Computed values

Compound  Symmetry  System  Functional  Remark  Result
TaNbMo2S8  Pm, No. 6  superlattice with 1/1 periodicity  rVV10  -  average volume per atom 19.1 A^3/atom
HfSTe  P3m1  -  LDA  -  average DOS within approximately ±0.4 eV of the Fermi level 0.247 states/eV per atom
VTeSe  -  2D form, two monolayers stacked with a 180° twist, selenium over hollow sites  PBE+D3(BJ)  doubtful  WF 4.74 eV
Pb2Sn2S2TeSe  Pc, No. 7  superlattice with 2/2 periodicity  optB88-vdW  doubtful  orientationally averaged effective hole mass (harmonic average) 0.163 m0
K4Cl2IBr  P2/m, No. 10  superlattice with 1/1 periodicity  r2SCAN  doubtful  orientationally averaged effective hole mass (harmonic average) 1.343 m0
C  -  sheet, two layers, parallel, C over C  LDA  doubtful  WF 4.46 eV
MoWS2Te2  P3m1, No. 156  superlattice with 1/1 periodicity  PBE+D3(BJ)  -  average high-frequency dielectric constant 15.65; zero-frequency electronic refractive index (directional average) 3.957
BaSrPt2As2  P-6m2  2 + 2 superlattice  LDA  doubtful: differences from other cells or methods may come from unequal k-meshes, smearings or other settings  average DOS within approximately ±0.4 eV of the Fermi level 0.564 states/eV per atom
InTe  -  2D form  r2SCAN+D3(BJ)  doubtful: it includes the strain energy of another functional's geometry  ΔEf -0.39 eV per atom
W2Ta2S3Te3Se2  P3m1, No. 156  -  r2SCAN  -  theoretical band gap 0.00 eV
Bi2SeTe2  -  2D form  LDA (VWN)  -  theoretical direct gap Eg,dir 1.173 eV
HfZrGeSiO8  P2, No. 3  superlattice with 2/2 periodicity  rSCAN  doubtful  average electron effective mass 3.05 m0